Simulation summary

Task: estimate the r²SCAN + spin-orbit coupling result for hole-type charge carriers in phenakite (beryllium silicate).
Answer: Seebeck coefficient (1e+18 cm⁻³ doping, 900 K) 833 μV/K, Seebeck coefficient (1e+19 cm⁻³ doping, 900 K) 634 μV/K, Seebeck coefficient (1e+20 cm⁻³ doping, 900 K) 436 μV/K and Seebeck coefficient (1e+21 cm⁻³ doping, 900 K) 238 μV/K

Q: What does HSE06 + spin-orbit coupling give for n-type conduction in huanzalaite (magnesium tungstate)?
A: The peak τ-scaled power factor σS²/τ at 300 K is 6.8 ×10¹⁰ W/(m K² s), the peak τ-scaled power factor σS²/τ at 600 K is 17 ×10¹⁰ W/(m K² s) and the peak τ-scaled power factor σS²/τ at 900 K is 21 ×10¹⁰ W/(m K² s).

Task: estimate the r²SCAN + spin-orbit coupling result for IrBi2 in P21/c (remark: The undoped crystal's own electrons and holes change the coefficient by 10 μV/K or more up to 10²⁰ per cm³ at 300 K, up to 10²⁰ at 600 K and up to 10²¹ at 900 K, and the second set's often at heavier doping and lower temperature too. Those values, of which some even have their sign reversed, hang on the overlap, and on giving electrons and holes the same relaxation time. HSE06 gives these bands a gap of 0.07 eV).
Answer: relaxation-time-normalized electrical conductivity of the undoped crystal along its most conductive axis at 300 K 3.9 ×10¹⁸ per Ω m s, relaxation-time-normalized electrical conductivity of the undoped crystal along its most conductive axis at 600 K 8.1 ×10¹⁸ per Ω m s, relaxation-time-normalized electrical conductivity of the undoped crystal along its most conductive axis at 900 K 15 ×10¹⁸ per Ω m s, second-largest eigenvalue of the σ/τ tensor at zero doping and 300 K 3.8 ×10¹⁸ per Ω m s, second-largest eigenvalue of the σ/τ tensor at zero doping and 600 K 7.7 ×10¹⁸ per Ω m s and second-largest eigenvalue of the σ/τ tensor at zero doping and 900 K 14 ×10¹⁸ per Ω m s

Q: What does r²SCAN give for Ba3In2O5Se in P4/mmm?
A: The Fröhlich coupling constant α for electrons is 1.77, the electron polaron binding energy Ep is 61 meV, the polaron-renormalized electron effective mass is 0.31 mₑ, the Fröhlich polaron coupling constant for holes is 5.52 and the effective LO phonon energy ħω_LO is 34 meV.

Task: estimate the r²SCAN result for MgCdS2 in P-4m2 (at 300 K).
Answer: median mean free path of heat-carrying phonons 96 nm, median speed of heat-carrying phonons 2.6 km s⁻¹ and median phonon lifetime (heat-carrying modes) 38 ps

Q: What does r²SCAN give for tetragonal Ba2YCu3O6 in P4/mmm (at 300 K)?
A: The 100 × F_cubic/F_harmonic at classical thermal displacements is 20, the 4ph percentage of the scattering rate of heat-carrying modes is 10 and the percentage contribution of tunneling to thermal conductivity is 7.

Task: estimate the r²SCAN+rVV10 and r²SCAN result for Sr2SiSe4 in Ama2.
Answer: maximum TSM electromechanical coupling k² 15.7 %, maximum e31,f of a clamped film 0.78 C m⁻² and max. energy harvesting FoM 6.2 GPa

Q: What does r²SCAN give for melilite-type Dy2Be2GeO7 (at 600 K)?
A: The lattice thermal conductivity along the a axis is 2.8 W m⁻¹ K⁻¹, the κL along b is 2.8 W m⁻¹ K⁻¹ and the κ_lat (c axis) is 3.1 W m⁻¹ K⁻¹.